First-principles data

When a complex of carbon incorporated on the silicon sublattice and a nitrogen vacancy in beta-Si$_{3}$N$_{4}$ (on N bonded to 3 Si at 1.74 Å on average, magnetization 1 μB per cell at charge -2 and 0 μB per cell at charge -3, not the lowest-energy form at charge -3) is calculated with HSE06 (remark: the same atoms are lower as another defect), the (-3/-2) CTL above the VBM is 5.62 eV and the (-3/-2) CTL below the CBM is 0.15 eV.
We ran r²SCAN+rVV10//rev-vdW-DF2 on the reaction 2 Ni(dmap)2(g) + 13 Al(CH3)2Cl(g) → Ni2Al3(s) + 7/2 Al(dmap)(CH3)2(g) + 1/2 Al(dmap)Cl2(g) + 6 Al(CH3)Cl2(g) + 13/2 C2H2(g) + 13 H2(g) (dmap: 1-dimethylamino-2-propoxide) (remark: this method missed its lab check, putting depositions too far uphill) and found that its E$_{elec}$(products) − E$_{elec}$(reactants) is 12.08 eV, its Gibbs reaction energy at 200 °C, all gases at 1 bar each is 2.47 eV, its Gibbs reaction energy at 300 °C, all gases at 1 bar each is 0.97 eV and its Gibbs reaction energy at 400 °C, all gases at 1 bar each is -0.57 eV.
When the aqueous cleavage of the Ge-O bond of Ge(OH)3-OH by acid hydrolysis with H3O⁺ (3 further explicit waters, etchant at 1 mol/L, associative path) is calculated with LC-ωPBE-D3(BJ)/SMD//B3LYP-D4 (remark: this method missed its lab check; probably too high, as the hydronium must stay beside the bond), the Gibbs energy of activation at 25 °C taken as the largest increase from the reactants or any preceding minimum is 50.9 kJ/mol and the lg(k/s⁻¹) per bond from Eyring theory at 25 °C and c(etchant) = 1 mol/L is 3.9.
When an O atom (bonded to 3 Ga; to 4 Ga without the defect; 2.82 Å from the defect) at an O vacancy holding one H (charge -1; as H on metal; the missing O was bonded to 3 Ga and 1 Zn; nearest metals Ga at 1.6 Å, Ga at 1.7 Å, Ga at 2.3 Å, Zn at 2.6 Å and Ga at 3.4 Å) in amorphous gallium-zinc oxide (5:1 Ga:Zn) is calculated with HSE06 on r²SCAN geometries (remark: such values missed their lab check; a learned potential made the glass; metals trap two of the electrons), the ¹⁷O quadrupole coupling C_Q (eQV_zz/h) is -3.68 MHz.
We ran r2SCAN on Mo solute at the Cu(111)∥bcc-Ta(110) CSL interface (Γ = 1/0.78 atoms/nm², 14:10 interface supercell, twisted by 10.2°, Ta lattice strained 3.1% and -2.7%) (remark: not checked against measurements; an idealized interface, with no sites tried inside the Ta; the conductor would break within itself first) and found that its surface segregation energy, substitutional solute in bulk Cu to the Cu fracture surface, negative if bound is -0.12 eV.
We ran HSE06 on Os_Pd in free-standing monolayer penta-PdSe$_{2}$ and found that its charge state with the lowest formation energy at midgap E$_{F}$ is 0.00 e, its highest accessible stable charge state q is 0.00 e and its most negative thermodynamically stable charge is -1 e.
We ran harmonic transition-state theory on rev-vdW-DF2 on the reaction Ru(chd)(CO)3* → Ru(CO)3* + chd* on Al-terminated RuAl(100) precovered with 1.9 CH3CH(CH2)CH3 per nm² (1.61 nm² cell, chd: 1,3-cyclohexadiene) (remark: this method missed its lab check on clean surfaces' barriers; a lower path may have been missed; DFT didn't follow the whole path; may be too fast, as any rise to the separated fragments isn't counted) and found that its lg(k$_{fwd}$/s⁻¹) at 200 °C is 6.8, its lg(k$_{fwd}$/s⁻¹) at 300 °C is 7.9 and its lg(k$_{fwd}$/s⁻¹) at 400 °C is 8.7.
We ran r2SCAN on an O atom (bonded to 3 In and 1 Zn; to 4 In without the defect; 3.74 Å from the defect) at interstitial H (charge -1; as H on metal; nearest metals Zn at 1.6 Å, Zn at 1.8 Å, Zn at 3.0 Å, Zn at 3.6 Å and Ga at 3.7 Å) in amorphous In-Ga-Zn oxide (In:Ga:Zn = 3:1:2) (remark: such values missed their lab check; a learned potential made the glass; usually not the lowest form at this charge; includes a lasting rearrangement of the glass) and found that its ¹⁷O quadrupole coupling C_Q (eQV_zz/h) is 2.32 MHz and its quadrupolar asymmetry parameter η$_{Q}$ is 0.06.
When a single Sb atom adsorbed on Mo(211) is calculated with transition-state theory on r²SCAN+rVV10 (remark: this method missed its lab check on barriers; the slab's magnetism may be an artefact), the per-path rate constant for hopping in the direction with the second-lowest barrier at 25 °C is 5.2e-15 s⁻¹, the per-path rate constant for hopping in the direction with the second-lowest barrier at 100 °C is 1.1e-09 s⁻¹, the per-path rate constant for hopping in the direction with the second-lowest barrier at 250 °C is 0.0014 s⁻¹ and the per-path rate constant for hopping in the direction with the second-lowest barrier at 400 °C is 3.2 s⁻¹.
When an O atom (bonded to 2 In and 1 Ga; 3.08 Å from the defect) at interstitial H (charge +1; as a hydroxyl; nearest metals Ga at 2.4 Å, In at 2.5 Å, In at 2.8 Å, In at 2.9 Å and In at 3.0 Å) in a-In–Ga–Zn–O with cation ratio In:Ga:Zn = 3:2:1 is calculated with r2SCAN (remark: such values missed their lab check; a learned potential made the glass), the ¹⁷O quadrupole coupling C_Q (eQV_zz/h) is 5.30 MHz and the quadrupolar asymmetry parameter η$_{Q}$ is 0.47.
We ran HSE06 on a complex of beryllium incorporated on the aluminum sublattice and magnesium incorporated on the aluminum sublattice in wurtzite AlN (charge 0, spin 1, about C1 symmetry, nucleus: Mg with 4 N at 1.99 to 2.21 Å, part of the defect, 3.8 Å from the atom with the most spin) (remark: the isotropic part lacks core polarization) and found that its isotropic HFCC of magnesium-25 is 2.17 MHz and its b(²⁵Mg) = (A∥ − a)/2 is -1.13 MHz.
We ran PBEsol on a complex of carbon incorporated on the sulfur sublattice and rhenium incorporated on the molybdenum sublattice in 2H-MoS$_{2}$ (P6$_{3}$/mmc) (2H polytype, at the measured lattice, charge -1, Cs symmetry, local vibrational mode: the 3rd highest of 3) and found that its ω$_{harm}$ is 578 1/cm.
When the WF$_{6}$ adsorbate on a (111) diamond face whose top carbon atoms each carry one hydrogen atom (non-dissociative adsorption, θ = 1.14 nm⁻²) is calculated with rev-vdW-DF2//r²SCAN+rVV10 (remark: not checked against measurements; the gap nearly closes, so it's sensitive to the cell and method), the E$_{ads}$ (negative for stable adsorption) is -0.38 eV.
We ran r²SCAN+rVV10 on the band of the antisymmetric deformation of CH3 bonded to Si (6 modes per cell) at the reacting site before the step O-SiMe3* + AlMe3 → O-AlMe2* + SiMe4 (earlier: SiMe3(NMe2) binds at O-H and loses NMe2 as HNMe2) on hydroxylated α-Al2O3(0001), with 15.3 bridging OH per nm² (1.4 nm² cell) (remark: such values missed their lab check in r2SCAN+rVV10) and found that its harmonic frequency ω of the band's lowest-frequency mode is 1448 1/cm and its highest harmonic frequency in the band is 1489 1/cm.
When gaseous InH(NH3) (name: amminehydridoindium) is calculated with G0W0@ωB97X-D3(BJ)//ωB97X-D3(BJ) (remark: not checked against measurements), the IE of occupied level 2, numbered from the top with degenerate levels merged is 10.6 eV, the IE of occupied level 3, numbered from the top with degenerate levels merged is 13.1 eV, the IE of occupied level 4, numbered from the top with degenerate levels merged is 17.6 eV, the IE of occupied level 5, numbered from the top with degenerate levels merged is 23.3 eV and the IE of occupied level 6, numbered from the top with degenerate levels merged is 28.6 eV.
We ran optB86b-vdW on r²SCAN geometries on Ir migration by the vacancy mechanism in Nb4N3 (I4/mmm) (on Nb's site, paired with a vacancy of Nb) (remark: not checked against measurements; activation energies built on it missed their lab check) and found that its migration energy in the (001) plane is 3.65 eV, its upper bound on the barrier to 3D long-range migration, E$_{m}$ is 4.11 eV and its maximum saddle-point energy of the dopant-moving jumps, with the lowest dopant–vacancy pair as zero is 2.14 eV.